{"compound": "Ti5Ta3C4 (titanium tantalum carbide)", "space_group": "#160", "system": "substitutional Hf impurity at the Ti site (site 1 of 3), on 1 of 20 sublattice sites", "method": "r²SCAN+SOC", "average DOS within approximately ±0.4 eV of the Fermi level [states/eV per atom]": 0.596}
{"compound": "intermetallic Nb3Mn2Ru", "space_group": "#123", "method": "GGA-PBEsol", "average DOS within approximately ±0.4 eV of the Fermi level [states/eV per atom]": 0.901}
{"compound": "intermetallic Zr6IrSn2", "space_group": "#189", "system": "substitutional Ga impurity at the Sn site, on 1 of 6 sublattice sites", "method": "r²SCAN+SOC", "average DOS within approximately ±0.4 eV of the Fermi level [states/eV per atom]": 0.926}
{"compound": "La8Ru3Pt2", "space_group": "P-1", "system": "neutral La-on-Ru antisite (7-fold site), 26-atom cell", "method": "GGA-PBEsol", "average DOS within approximately ±0.4 eV of the Fermi level [states/eV per atom]": 0.934}
{"compound": "intermetallic FeRh5Pt4", "space_group": "#123", "method": "GGA-PBEsol", "remark": "not the ground state", "average DOS within approximately ±0.4 eV of the Fermi level [states/eV per atom]": 1.450, "spin polarization near the Fermi level [%]": 3.38, "highest spin moment of any atom [Bohr magnetons]": 2.423}
{"compound": "intermetallic Ag4CuIn", "space_group": "#156", "system": "neutral Ag vacancy defect (site 4 of 4), 24-atom supercell", "method": "LDA", "average DOS within approximately ±0.4 eV of the Fermi level [states/eV per atom]": 0.288}
{"compound": "intermetallic YPd2Sn", "space_group": "#194", "system": "neutral antisite Sn on the Pd sublattice, 32-atom supercell", "method": "HSEsol", "average DOS within approximately ±0.4 eV of the Fermi level [states/eV per atom]": 0.375}
{"compound": "intermetallic Pd12CuSn3", "space_group": "#123", "method": "r²SCAN", "average DOS within approximately ±0.4 eV of the Fermi level [states/eV per atom]": 0.651}
{"compound": "Hf6NO", "space_group": "R-3", "system": "C substituting for N, 1 in 4", "method": "r²SCAN", "average DOS within approximately ±0.4 eV of the Fermi level [states/eV per atom]": 0.511}
{"compound": "BiP", "space_group": "P2/m", "system": "neutral Bi vacancy, 32-atom cell", "method": "r²SCAN+SOC", "average DOS within approximately ±0.4 eV of the Fermi level [states/eV per atom]": 0.278}
{"compound": "La2AgSi3 (lanthanum silver silicide)", "space_group": "#69", "system": "substitutional Y impurity at the La site (next to 4 Ag and 8 Si), on 1 of 8 sublattice sites", "method": "r²SCAN", "average DOS within approximately ±0.4 eV of the Fermi level [states/eV per atom]": 0.369}
{"compound": "Cd4FeOSe4", "space_group": "#82", "system": "neutral Cd vacancy defect, 30-atom supercell", "method": "r²SCAN+rVV10", "average DOS within approximately ±0.4 eV of the Fermi level [states/eV per atom]": 0.211, "spin polarization near the Fermi level [%]": -98.10, "total magnetic moment per cell [Bohr magnetons]": 14.01, "highest spin moment of any atom [Bohr magnetons]": 3.712}
{"compound": "In5NAs3Sb", "space_group": "Cm", "method": "MGGAC", "average DOS within approximately ±0.4 eV of the Fermi level [states/eV per atom]": 0.071}
{"compound": "orthorhombic copper germanium selenide", "system": "substitutional B impurity at the Ge site, on 1 of 5 sublattice sites", "method": "r²SCAN", "average DOS within approximately ±0.4 eV of the Fermi level [states/eV per atom]": 0.247}
{"compound": "Cu3Au-type VIr3", "system": "substitutional Ta impurity at the vanadium site, on 1 of 8 sublattice sites", "method": "GGA-PBEsol", "average DOS within approximately ±0.4 eV of the Fermi level [states/eV per atom]": 0.615}
{"compound": "MgAgAs-type ErAuSn", "method": "r²SCAN", "average DOS within approximately ±0.4 eV of the Fermi level [states/eV per atom]": 1.476, "spin polarization near the Fermi level [%]": -92.02, "highest spin moment of any atom [Bohr magnetons]": 2.807}
{"compound": "Mn2Fe4CoNiPd4", "space_group": "#25", "method": "GGA-PBEsol", "average DOS within approximately ±0.4 eV of the Fermi level [states/eV per atom]": 0.990, "spin polarization near the Fermi level [%]": -38.28, "highest spin moment of any atom [Bohr magnetons]": 3.441, "mixing enthalpy with respect to Pmm2 Mn2Fe4CoNi5 and Pmm2 Mn2Fe4CoPd5 [meV atom⁻¹]": 23.10}
{"compound": "TiCo2Se3 (titanium cobalt selenide)", "space_group": "#11", "system": "neutral Li interstitial, 24-atom supercell", "method": "r²SCAN+rVV10", "average DOS within approximately ±0.4 eV of the Fermi level [states/eV per atom]": 0.363, "spin polarization near the Fermi level [%]": -68.80, "total magnetic moment per cell [Bohr magnetons]": 14.23, "highest spin moment of any atom [Bohr magnetons]": 1.873}
{"compound": "Sc3Hf", "space_group": "Pmmn", "method": "HSE06", "average DOS within approximately ±0.4 eV of the Fermi level [states/eV per atom]": 1.147}
{"compound": "intermetallic YNi4In", "space_group": "#216", "system": "neutral N interstitial, 24-atom supercell", "method": "TASK", "average DOS within approximately ±0.4 eV of the Fermi level [states/eV per atom]": 0.691}
{"compound": "In3AsSb2", "space_group": "P1", "system": "Ge substituting for In (next to 3 As, 2 In and 1 Sb), 1 in 18", "method": "LDA", "average DOS within approximately ±0.4 eV of the Fermi level [states/eV per atom]": 0.367}
{"compound": "intermetallic Nb5Ru6Pd", "space_group": "#71", "method": "vdW-DF2", "average DOS within approximately ±0.4 eV of the Fermi level [states/eV per atom]": 0.816}
{"compound": "intermetallic Ba6PtNi", "space_group": "#163", "method": "r²SCAN", "average DOS within approximately ±0.4 eV of the Fermi level [states/eV per atom]": 0.833}
{"compound": "Zr2Zn3Al3", "space_group": "Pmmm", "system": "Sc substituting for Zr, 1 in 8", "method": "HISS", "average DOS within approximately ±0.4 eV of the Fermi level [states/eV per atom]": 0.226}